DFT results

MgAs2O6 (C2/m) was studied in PET-OMat-S (machine-learned potential), where its volume equals 13.1 Å³ per atom.
InGa$_2$Al$_2$Sb$_5$ (Cm) was studied in PET-OMat-S (machine-learned potential), where its volume equals 31.3 Å³ per atom.
Within SevenNet-0+D3(BJ) (machine-learned potential), tetragonal barium tin tetrafluoride is found to have a volume of 17.5 Å³ per atom.
Within MACE-MPA-0 (machine-learned potential), HfVO$_4$ (I-4m2) is found to have a volume of 12.8 Å³ per atom.